First-principles data

| crystal | system | method | remark | result |
|---|---|---|---|---|
| gas-phase reaction InFCl2 → InFCl + Cl | - | PBE0-D3(BJ) | - | In-Cl distance to the leaving ligand in the reactant 2.287 Å; total Wiberg-Mayer bond order to the leaving ligand 0.95; relaxed force constant of the bond that breaks 238 N/m; Bader charge on the leaving ligand in the reactant -0.53 e; electronic dissociation energy to unrelaxed fragments 357 kJ/mol |
| wurtzite GaN with 8.33% Er on the cation sublattice | fully relaxed, single Ga₄₄Er₄N₄₈ SQS | HSE06 | not checked against measurements | lattice constant a 3.237 Å; lattice constant c 5.214 Å |